First-principles data

According to PBE0-D3(BJ), the gas-phase reaction Ga(OEt)3 → GaH(OEt)2 + MeCHO (remark: not checked against measurements) has a one-step activation enthalpy at 298 K of 144.9 kJ/mol and an entropy of activation at 298 K and 1 bar (one step) of 2 J/(mol K).